Calculated properties

* tetragonal AlN2Ti (I4_1/amd, tetragonal), oxygen interstitial migration, in its equilibrium configuration O kicks out a host N and occupies its site, at the rate-limiting transition state for 3D diffusion, O coordinated by 1 N and 1 Al, host N displaced off-lattice: r2SCAN vibrational energy ħω of O in the fixed host (lower of two modes across the path) 88 meV, vibrational energy ħω of O in the fixed host (higher of two modes across the path) 101 meV
* theta-Al2O3, complex formed by a vacant oxygen site and a vacant aluminum site, charge -2, spin 1/2, on the Al site with 4 O at a mean 1.77 Å and the O site with 3 Al at a mean 1.83 Å, about Cs symmetry, nucleus: O with 4 Al at 1.81 to 2.02 Å, 1.99 Å from the atom with the most spin: HSE06 principal ¹⁷O hyperfine value (smallest in size) -84.0 MHz, principal ¹⁷O hyperfine value (middle in size) -84.1 MHz, principal ¹⁷O hyperfine value (largest in size) -108 MHz, core-polarization part of the isotropic ¹⁷O hyperfine coupling 4.88 MHz
* homogeneous gas reaction in which MoI4 and AlH(CH3)2 swap ligands to yield MoHI3 and Al(CH3)2I: PW6B95-D3(BJ)//ωB97X-D3(BJ) (remark: not checked against measurements) reaction enthalpy at 298 K -22.4 kJ/mol
* bare W(110) surface, ordered monolayer of the amine C8H19N (R-NH2 → RNH2*, R = octyl): BEEF-vdW on rev-vdW-DF2 geometries (remark: this kind of calculation missed its lab check) packing density with the lowest energy per molecule (out of 3.54, 4.04 and 4.72) 3.54 molecules/nm²